1. FeCoPt$_{2}$ (space group Pmmm, no. 47), (110) slab, d$_{slab}$ = 8.7 Å: GGA-PBEsol vacuum work function 5.25 eV
2. Cu2GeS2Te (space group Imm2), (100) surface, 5.9 Å film: GGA-PBEsol vacuum work function 5.25 eV
3. LaZnGa$_{3}$, slab cut parallel to the (100) plane, thickness of about 9 Å, with substitution of the outermost Ga by In: MVS vacuum work function 4.09 eV
4. Cu8P (space group I4/mmm), (100) surface, 3.8 Å film: r²SCAN (remark: doubtful) vacuum work function 4.19 eV
5. MgYAl$_{4}$ (space group P$\bar{3}$m1, no. 164), (10$\bar{1}$0) slab, d$_{slab}$ = 9.5 Å: GGA-PBEsol vacuum work function 3.50 eV
6. NiBiTe (space group P3m1, no. 156), (11$\bar{2}$0) slab, d$_{slab}$ = 12.0 Å: r²SCAN vacuum work function 4.64 eV
7. Ca4Ag2InGa (space group R-3m), (11-20) surface, 5.2 Å film: GGA-PBEsol vacuum work function 3.04 eV
8. L12 Pd$_{3}$Ag, (311) slab, d$_{slab}$ = 10.6 Å: r²SCAN vacuum work function 4.77 eV
9. VW$_{3}$ (space group Fm$\bar{3}$m, no. 225), (110) slab, d$_{slab}$ = 8.8 Å: mBEEF vacuum work function 4.82 eV
10. Pd$_{2}$Ni$_{6}$N (space group Fm$\bar{3}$m, no. 225), (111) slab, d$_{slab}$ = 16.9 Å: BLYP vacuum work function 4.61 eV
11. Au2Cu (space group Pnma), (010) surface, 8.0 Å film: optPBE-vdW (remark: doubtful: the k-mesh, or the interpolation on it, may be too coarse) vacuum work function 5.06 eV
12. CuSbTe (space group Pnma, no. 62), (001) slab, d$_{slab}$ = 9.0 Å: r²SCAN vacuum work function 4.79 eV
13. Zr$_{2}$TiCu, slab cut parallel to the (110) plane, thickness of about 11 Å, with substitution of the outermost Cu by Mn: GGA-PBEsol vacuum work function 3.81 eV
14. W$_{2}$SeTe$_{3}$, Cl replacing Te (Cl$_{Te}$) (site 1 of 3) in a sheet, 1 out of 18: r²SCAN (remark: doubtful) vacuum work function 3.44 eV
15. HfSe (space group I41md), (100) surface, 7.0 Å film: GGA-PBEsol (remark: doubtful) vacuum work function 4.34 eV
16. KRh$_{2}$P$_{2}$ (space group I4/mmm, no. 139), (100) slab, d$_{slab}$ = 3.9 Å: WC (remark: doubtful) vacuum work function 4.32 eV
17. MnRhCoGa (space group F-43m), (110) surface, 8.2 Å film: r²SCAN vacuum work function 4.75 eV
18. Hf$_{5}$MoN$_{6}$ (space group P$\bar{6}$2m, no. 189), (10$\bar{1}$0) slab, d$_{slab}$ = 4.6 Å: rev-vdW-DF2 vacuum work function 3.80 eV
19. MnPdNiGa (space group I-4m2), (100) surface, 5.7 Å film: HISS vacuum work function 4.23 eV
20. Sn2GeS2Se4, Bi substituting for Sn in a sheet, 16.7% Bi: PBEsol+D3(BJ) vacuum work function 6.04 eV
21. Y3Fe4Ga4 (space group I-43m), (001) surface, 3.6 Å film: HSE vacuum work function 4.64 eV
22. TaW (space group Fd$\bar{3}$m, no. 227), (110) slab, d$_{slab}$ = 6.8 Å: r²SCAN+SOC vacuum work function 4.83 eV
23. Ca2ScPd3 (space group P4/mmm), (101) surface, 9.6 Å film: HSE vacuum work function 3.26 eV
24. PrTiGe (space group P4/nmm, no. 129), (100) slab, d$_{slab}$ = 4.0 Å: GGA-PBEsol vacuum work function 3.01 eV